First-principles data

optB88-vdW//rev-vdW-DF2 gives the reaction CCHCHCHCC* + O* → CCHCCHCC* + OH* on Ru(10-15) (remark: the same calculation in rev-vdW-DF2 missed its lab check; the barrier may be too low, as DFT didn't follow the whole path; the barrier may be far too high, as the path may not begin at the reactant's lowest pose) an activation barrier from the separately adsorbed reactants of 2.49 eV.
rev-vdW-DF2 predicts that cyclo[C(CHCH)CHCHCHCH]_ad + O_ad → cyclo[C(CHC)CHCHCHCH]_ad + OH_ad on the (110) surface of Mo (remark: this method missed its lab check) has an activation barrier from the separately adsorbed reactants of 1.30 eV.
rev-vdW-DF2 gives the reaction Rh(C2H5)Cl2* + H* → RhCl2* + C2H6* on Rh(111) (remark: this method missed its lab check) an activation barrier from the separately adsorbed reactants of 0.77 eV.
rev-vdW-DF2 gives cyclo[C(C)CHCHCHCH]_ad + O_ad → cyclo[C(C)CCHCHCH]_ad + OH_ad on the (211) surface of Ir (remark: this method missed its lab check; the barrier may be too low, as DFT didn't follow the whole path) an activation barrier from the separately adsorbed reactants of 1.63 eV.